triclinic CaY2MoO6 (calcium yttrium molybdenum oxide) (space group P1)
functional: r²SCAN+U
electron effective mass at 9° from the c axis: 3.0 m0
me* at 8° from a: 20 m0

trigonal Fr2NpCl6 (francium neptunium chloride) (space group P-3m1)
functional: r²SCAN+rVV10
electron eff. mass (ab plane): 9.1 m0

tetragonal ordered KGa0.5Al0.5Se2 (space group I-4)
functional: r²SCAN+rVV10
electron eff. mass (ab plane): 0.30 m0
me* along c: 0.35 m0

triclinic Ba3Mo2O2(PO4)4 (space group P-1)
functional: r²SCAN+U
me* at 2° from b: 8.1 m0
me* at 2° from the (100) plane normal: 30 m0